Calculated properties

| Formula | System | Functional | Remark | Absolute energy difference between the two domains [eV] |
|---|---|---|---|---|
| interstitial O at the 180° domain wall on (010) in polar orthorhombic (Pca21) Hf0.5Zr0.5O2 | cations ordered in alternating (001) layers, Pbca-type wall reversing the tetragonal pattern but keeping polar-layer registry, q = -2 defect on the (0, 0, 0.5) site of the paraelectric parent cell, one per 53 Å² of wall | PBEsol on r2SCAN+rVV10 geometries | not checked against measurements; the defect partly reverses its neighbours; the defect changes its form as the wall passes; uncorrected for its images' field, which can attract the wall | 0.000 |
| substitutional La on the Hf site with a paired O vacancy at the 180° domain boundary on the (100) plane in polar Pca2₁ HfO2 | tetragonal mode unflipped at the wall, zero polar-layer shift, total defect charge +1, sites (0, 0, 0) and (0.25, -0.25, -0.25) of the nonpolar prototype cell, 3-fold O site, areal pair density 1/(51 Å²) | r2SCAN+rVV10 | not checked against measurements; uncorrected for its images' field, which can attract the wall | 0.956 |